Calculated properties

* ZnSiN2 (R-3m, no. 166): DFT (r2SCAN) electron band mass 0.42 m_e
* Al2Ga2GeSb2Te (C2, no. 5): DFT (r2SCAN) electron band mass 0.16 m_e
* Mg4ZnS2Te3 (R3m, no. 160): hybrid DFT (HSE06) electron band mass 0.21 m_e
* Sr2CaSe3 (P-3m1, no. 164): SOGGA electron band mass 0.36 m_e
* In2SSe2 (Cc, no. 9): DFT (LDA) electron band mass 0.13 m_e
* Be2Cd2HgTe5 (R3m, no. 160): DFT (r2SCAN) electron band mass 0.11 m_e
* ZrTi2Pt3Si3 (P3m1, no. 156): SCAN+rVV10 electron band mass 0.50 m_e
* Zn3PI3 (Pm): DFT (LDA) electron band mass 0.16 m_e
* MgLa2SiO6 (R-3, no. 148): DFT (PBEsol) electron band mass 0.96 m_e
* Sn5SSe2Te2 (R3m, no. 160): DFT (r2SCAN) (remark: doubtful: the gap is so narrow that the bands may be inverted) electron band mass 0.16 m_e
* Ca2AlBiO6 (R3): DFT (r2SCAN) electron band mass 0.60 m_e
* ZnBi2F8 (C2/m): WC electron band mass 1.61 m_e
* Rb2KTlI4 (P2/m, no. 10): DFT (PBEsol) (remark: doubtful) electron band mass 0.48 m_e
* Zn2Sn2P3As (C2, no. 5): DFT (r2SCAN) electron band mass 0.08 m_e
* ScTlSe2 (P6_3/mmc, no. 194): DFT (PBEsol) electron band mass 0.88 m_e
* Ag3CuCl4 (I-42m, no. 121): DFT (PBEsol) electron band mass 0.20 m_e
* NaScIn2Cl6 (R3, no. 146): r2SCAN+SOC (remark: doubtful) electron band mass 3.20 m_e
* SrHfF6 (R-3m, no. 166): rev-vdW-DF2 electron band mass 0.60 m_e
* Rb3PTe4 (I-43m, no. 217): DFT (r2SCAN) electron band mass 0.61 m_e
* CaMgTl2BrCl5 (P1, no. 1): DFT (PBEsol) (remark: doubtful) electron band mass 0.45 m_e
* Ba2PtSe (P4/mmm, no. 123): DFT (PBEsol) (remark: doubtful: two programs disagree under PBEsol) electron band mass 0.28 m_e
* cassiterite (SnO2): DFT (LDA) electron band mass 0.21 m_e; vs observed: electron mass 0.3 m_e (density-of-states)
* AlNbO4 (Pnc2): HISS (remark: doubtful) electron band mass 2.99 m_e
* RbNaMgCl4 (I4mm, no. 107): DFT (PBEsol) electron band mass 0.40 m_e